Calculated properties

Crystal	Symmetry	Case	Theory	Remark	net spin moment [μB/atom]	measured
MoCu3Co2	P-6m2	-	vdW-DF-C09	-	0.55	-
MnVB6	Cm	-	SOGGA	-	0.09	-
Sr2Ag2MnO2Se2	I4/mmm	-	PBEsol	-	0.47	-
LuNdO2	R-3m	-	PBEsol	-	0.96	-
Mo3Fe	Pm-3n	using the V3Fe cell parameters	AM05	-	0.10	-
CrPt4CoP	P4/mmm	-	PBEsol	doubtful	0.30	-
WFeNi6	P4/mmm	-	PBEsol	-	0.57	-
PuAl3	Pm-3m	-	HSE12s	not the ground state; doubtful	1.30	-
FePd4Co4	C2/m	-	r2SCAN	-	1.39	-
FeS6F2	P-1	spins ferromagnetic	r²SCAN0	-	0.44	-
CeAu4ZnGa	P42/mmc	-	LDA	-	0.08	-
D03 triiron silicide	-	-	r²SCAN+SOC	-	1.50	saturation moment per atom = 1.2 μB (DO3, extrapolated to 0 K)
BaCoC2O6	R-3m	-	PBEsol+SOC	-	0.30	-
BaEu2Cu6Al3	C2/m	+3.6% (010) biaxial strain, out-of-plane dimension fixed	TM	-	1.18	-
CrNiAl2	P4/mmm	-	LDA	-	0.50	-
V3MnO8	Cm	-	HISS	-	0.50	-
CrGa2Sb2	Ibam	-	MGGAC	-	0.40	-
Ba3NiO4	R-3c	-	SOGGA11-X	-	0.25	-
Hf2CrIr	P4/mmm	-	PBEsol	-	0.20	-
UCo2	Fd-3m	-	LDA	-	0.00	-
Pt3Ni5	P4/mmm	-	LDA	-	0.49	-
CeIr3B	Pm-3m	(001) biaxial strain, ε = -1.6%	PBEsol	-	0.02	-
Co4PdSi5	P4/m	-	PBEsol	-	0.10	-
Mo5CrN6	C2/m	-	r2SCAN	-	0.27	-
double perovskite Ba2CoMoO6	-	-	PBEsol	-	0.30	-
WFe2AuN	P4/mmm	-	mBEEF	not the ground state	1.03	-
Nb4VC4	I4/m	on the lattice of Nb4ZrC4	r2SCAN	-	0.18	-
ScFe2Ga4	I4/mmm	at 6 GPa	MS1	-	0.52	-
Mn3Sn2	Pnma	-	BLYP	-	1.33	-
KNdO2	R-3m	+1.5% (10-10) biaxial strain, out-of-plane dimension fixed	PBEsol+SOC	-	0.74	-
NpAl3	Pm-3m	+4.5% uniaxial strain along [110]	LDA+SOC	not the ground state	0.81	-
FeCo3B4	Pm	-	OFR2	-	0.12	-